DFT results

Zr$_3$V$_2$C$_5$ (space group C2/m, No. 12), neutral Zr on the vanadium site, 30-atom host supercell by EV93 → near-Fermi-level density of states (DOS, window half-width ≈ 0.4 eV) 0.372 states/eV per atom